Formula & Space group & System & Method & Remark & Result \\
\hline
cubic KCl(100)/B1 LiH(100) & - & - & r²SCAN+rVV10 & - & work of separation 0.228 J m⁻²; minimum interfacial distance 2.53 Å; dipole-induced potential shift at the interface -0.503 eV \\
Co8N & Fm-3m & - & DFT (r2SCAN) & - & misfit strain ε on the hexagonal BN(0001) substrate (optimal simple match with symmetry preserved) 1.4 % \\
cubic Li$_2$S(110)/tetragonal AlInP$_2$(112) [zincblende (110)], coincidence cell 4 & - & - & r²SCAN+rVV10 & - & work of separation 0.501 J m⁻²; minimum interfacial distance 2.37 Å; dipole-induced potential shift at the interface -1.06 eV \\
cubic Fe(100) deposited on orthorhombic CaSnO$_3$(010) & - & - & r²SCAN+rVV10 with HSE06 band edges & this method failed a lab check: a barrier's change between two metals on one substrate & barrier height Φ$_{Bn}$ 1.12 eV; barrier height Φ$_{Bp}$ 3.09 eV \\
amorphous Be$_2$La$_2$O$_5$ on top of GaN & - & - & r²SCAN with hybrid band edges & a learned potential made the glass; this method failed a lab check: barrier for electrons & CBO (barrier for electrons) 1.86 eV \\
cubic TiW(110) [bcc (110)] deposited on cubic GaN(110) & - & - & r²SCAN+rVV10 with HSE06 band edges & this method failed a lab check: a barrier's change between two metals on one substrate & barrier height Φ$_{Bn}$ 0.355 eV; barrier height Φ$_{Bp}$ 2.65 eV \\
Fm-3m CaS(100) on P-3m1 La2O2S(01-11) & - & - & r²SCAN+rVV10 & - & work of separation 0.995 J m⁻²; minimum interfacial distance 2.33 Å; dipole-induced potential shift at the interface 0.118 eV \\
hexagonal WSe$_2$(0001)/orthorhombic CdP$_2$(110) & - & - & r²SCAN+rVV10 & - & work of separation 0.347 J m⁻²; minimum interfacial distance 3.00 Å; dipole-induced potential shift at the interface -0.216 eV \\
two-layer GaNH$_3$F$_3$ & - & - & r²SCAN+rVV10 & - & vdW gap between facing atomic planes 1.54 Å \\
D022 Al$_3$Ti & I4/mmm, tetragonal & partner: Mg(0001) & r²SCAN+rVV10 & - & interfacial adhesion work W$_{adh}$ with Mg(0001) at the r²SCAN+rVV10 level 1.79 J m⁻²; r2SCAN+rVV10 wetting ratio with Mg(0001) 1.26; Mg(0001) interface energy σ$_{int}$ from r2SCAN+rVV10 0.72 J m⁻² \\
B3 AlSb(110)/rhombohedral RbTmO$_2$(0001) heterojunction, coincidence cell 2 & - & - & r²SCAN+rVV10 with HSE06 band edges & 4f levels left out & valence band lineup (AlSb measured from RbTmO$_2$) -0.0852 eV; conduction band lineup (AlSb measured from RbTmO$_2$) -3.65 eV \\
ZnIn$_5$Zr$_2$O$_{12}$ (zinc indium zirconium oxide) & R3, rhombohedral & - & DFT (r2SCAN) & - & net spin moment 0.0 μB/atom \\
H-phase Ti$_2$AlN(0001) deposited on trirutile ZnSb$_2$O$_6$(101) & - & - & r²SCAN+rVV10 with HSE06 band edges & this method failed a lab check: a barrier's change between two metals on one substrate & barrier height Φ$_{Bn}$ -0.305 eV; barrier height Φ$_{Bp}$ 3.12 eV \\
P63mc PbI2(0001) [4H polytype] on R3m MoS2(0001) & - & - & r²SCAN+rVV10 & - & work of separation 0.207 J m⁻²; minimum interfacial distance 3.67 Å; dipole-induced potential shift at the interface -0.0693 eV \\
cubic NaCl(100)/B3 BeTe(110) heterojunction, coincidence cell 2 & - & - & r²SCAN+rVV10 with HSE06 band edges & - & valence band lineup (NaCl measured from BeTe) -3.89 eV; conduction band lineup (NaCl measured from BeTe) 0.416 eV \\
cubic KBr(100)/rhombohedral RhF$_3$(10-14) heterojunction & - & - & r²SCAN+rVV10 with HSE06 band edges & - & valence band lineup (KBr measured from RhF$_3$) -0.629 eV; conduction band lineup (KBr measured from RhF$_3$) 1.68 eV \\
P-3m1 Ni2In3(0001) on P63/mmc BN(0001) & - & - & r²SCAN+rVV10 with HSE06 band edges & this method failed a lab check: a barrier's change between two metals on one substrate & barrier height Φ$_{Bn}$ 2.65 eV; barrier height Φ$_{Bp}$ 2.87 eV \\
rhombohedral Ti$_8$C$_5$(01-12) deposited on tetragonal AlInAs$_2$(100) [zincblende (110)] & - & - & r²SCAN+rVV10 with HSE06 band edges & this method failed a lab check: a barrier's change between two metals on one substrate & barrier height Φ$_{Bn}$ 0.364 eV; barrier height Φ$_{Bp}$ 1.03 eV \\
InGaAs (In fraction 0.5625)/In$_{0.5}$Al$_{0.4375}$Ga$_{0.0625}$As$_{0.5}$P$_{0.5}$ heterojunction on a (001) InP substrate & - & - & HSE06 with spin–orbit coupling & - & conduction band lineup (In$_{0.5}$Al$_{0.4375}$Ga$_{0.0625}$As$_{0.5}$P$_{0.5}$ measured from In$_{0.5625}$Ga$_{0.4375}$As) 0.670 eV; valence band lineup (In$_{0.5625}$Ga$_{0.4375}$As measured from In$_{0.5}$Al$_{0.4375}$Ga$_{0.0625}$As$_{0.5}$P$_{0.5}$) 0.380 eV; theoretical band gap E$_g$ of In$_{0.5625}$Ga$_{0.4375}$As 0.601 eV; theoretical band gap E$_g$ of In$_{0.5}$Al$_{0.4375}$Ga$_{0.0625}$As$_{0.5}$P$_{0.5}$ 1.65 eV \\
P21/c MoO2(10-1) on R-3c LaAlO3(0001) & - & - & r²SCAN+rVV10 & - & minimum interfacial distance 1.91 Å; dipole-induced potential shift at the interface 1.98 eV \\
Fm-3m Ir(111) on Pm-3m CoAl(111), fit 4 & - & - & r²SCAN+rVV10 & - & work of separation 5.00 J m⁻²; minimum interfacial distance 2.39 Å; ΔΦ (Ir relative to CoAl) 1.14 eV \\
Fm-3m RbI(110) on P21/m Zn3Mo2O9(001) & - & - & r²SCAN+rVV10 with HSE06 band edges & - & valence band lineup (RbI measured from Zn$_3$Mo$_2$O$_9$) 0.917 eV; conduction band lineup (RbI measured from Zn$_3$Mo$_2$O$_9$) 1.12 eV \\
cubic CoAl$_2$O$_4$(100)/monoclinic Al$_2$O$_3$(100) heterojunction & - & - & r²SCAN+rVV10 with HSE06 band edges & - & valence band lineup (CoAl$_2$O$_4$ measured from Al$_2$O$_3$) -0.657 eV; conduction band lineup (CoAl$_2$O$_4$ measured from Al$_2$O$_3$) -2.21 eV \\
cubic NaBr(100)/B1 LiH(100) & - & - & r²SCAN+rVV10 & - & work of separation 0.229 J m⁻²; minimum interfacial distance 2.48 Å; dipole-induced potential shift at the interface 0.271 eV \\